intermetallic AlCu (P4/mmm, #123) / PBEsol / enthalpy of formation -0.17 eV atom⁻¹; vs expt.: AlCu (η2, C2/m): formation enthalpy -39.9 kJ/mol
Fe3Ni2 (C2/m) / PET-OMat-S (machine-learned potential) / enthalpy of formation 0.01 eV atom⁻¹
CoNiSi4 (I41/amd) / rev-vdW-DF2 (remark: doubtful: it includes the strain energy of another functional's geometry) / enthalpy of formation -0.44 eV atom⁻¹
6R-PbI2 (R-3m) / PET-OMAD-S+D3(BJ) (machine-learned potential) / enthalpy of formation -0.92 eV atom⁻¹; vs expt.: PbI2 (trigonal, P-3m1): formation enthalpy -175.5 kJ/mol (298 K)
ordered GeS0.5Se0.5 (P21/m, #11), free-standing 2D crystal, 1-layer slab / rVV10 / enthalpy of formation -0.21 eV atom⁻¹
hafnium zirconium niobium oxide Hf2ZrNbO8 (C222, #21) / SevenNet-l3i5 (machine-learned potential) / enthalpy of formation -3.18 eV atom⁻¹
ordered Sn0.25Ge0.5625Si0.1875 (P3m1, #156) / MACE-MPA-0 (machine-learned potential) / enthalpy of formation 0.07 eV atom⁻¹
cubic BiK3 / PBE / enthalpy of formation -0.36 eV atom⁻¹; vs expt.: BiK3 (Na3Bi type, P63/mmc): formation enthalpy -54.1 kcal/mol, or -0.587 eV/atom (298 K)
ordered CdS0.25Te0.5Se0.25 (Pmm2, #25) / PET-OMat-S+D3(BJ) (machine-learned potential) / enthalpy of formation -0.46 eV atom⁻¹
HfWO4 (Pc) / LDA (remark: doubtful: it includes the strain energy of another functional's geometry) / enthalpy of formation -2.91 eV atom⁻¹
Li4I3Cl (Pm-3m) / PET-OMAD-S (machine-learned potential) / enthalpy of formation -1.42 eV atom⁻¹
GaAlIn2Sc2N6 (Pm, #6) / MACE-MPA-0+D3(BJ) (machine-learned potential) / enthalpy of formation -0.88 eV atom⁻¹
Nb2Cr2CN (P4mm) / PBEsol / enthalpy of formation -0.65 eV atom⁻¹
titanium tantalum aluminum carbide Ti3Ta3Al2C4 (P3m1, #156) / PET-OMAD-S (machine-learned potential) / enthalpy of formation -0.76 eV atom⁻¹
Ga2InSb2As (P3m1, #156) / PET-OMat-S (machine-learned potential) / enthalpy of formation -0.13 eV atom⁻¹
ordered In0.4Ga0.4Al0.2P (R3m, #160) / PBEsol / enthalpy of formation -0.32 eV atom⁻¹
SrMg2FeH8 (P-3m1) / PBE / enthalpy of formation -0.39 eV atom⁻¹
YNaAsBr (R3m, #160) / LDA / enthalpy of formation -1.43 eV atom⁻¹
niobium sulfide NbS2 (P63/mmc, #194) / LDA (remark: doubtful: it includes the strain energy of another functional's geometry) / enthalpy of formation -1.26 eV atom⁻¹; vs expt.: NbS2 (phase not stated): formation enthalpy -356 kJ/mol (298.15 K)
Sn2S3Te (R-3m) / MACE-MPA-0+D3(BJ) (machine-learned potential) / enthalpy of formation -0.42 eV atom⁻¹
ordered Ge0.25Sn0.5Si0.25O2 (Imm2, #44) / MACE-MPA-0 (machine-learned potential) / enthalpy of formation -1.97 eV atom⁻¹
Cd3F2BrCl3 (Fmm2) / PBE / enthalpy of formation -1.36 eV atom⁻¹
Hf4CN (Cmmm, #65) / LDA (remark: doubtful: it includes the strain energy of another functional's geometry) / enthalpy of formation -1.17 eV atom⁻¹
intermetallic Hf5Co4Ni (P4/mmm, #123) / LDA (remark: doubtful: it includes the strain energy of another functional's geometry) / enthalpy of formation -0.45 eV atom⁻¹
intermetallic Li4MgBi3 (I4/mmm, #139) / RPBE / enthalpy of formation -0.31 eV atom⁻¹
manganese iron selenide MnFeSe2 (P-4m2, #115) / PET-OMat-S (machine-learned potential) (remark: doubtful: it includes the strain energy of another functional's geometry) / enthalpy of formation -0.31 eV atom⁻¹
ordered ZrGe0.5Si1.5N4 (Pm, #6) / LDA (remark: doubtful: it includes the strain energy of another functional's geometry) / enthalpy of formation -1.29 eV atom⁻¹
chalcopyrite MgSiAs2 (I-42d, #122) / PET-OMat-S (machine-learned potential) / enthalpy of formation -0.30 eV atom⁻¹
VNbC2 (P-6m2) / PBEsol / enthalpy of formation -0.44 eV atom⁻¹
intermetallic RuIr (R-3m, #166) / PBEsol / enthalpy of formation -0.01 eV atom⁻¹
Pt3PdS3Te (Pm, #6) / PBE (remark: doubtful: it includes the strain energy of another functional's geometry) / enthalpy of formation -0.25 eV atom⁻¹
scandium aluminum oxide ScAlO3 (R3c, #161) / PBEsol / enthalpy of formation -3.34 eV atom⁻¹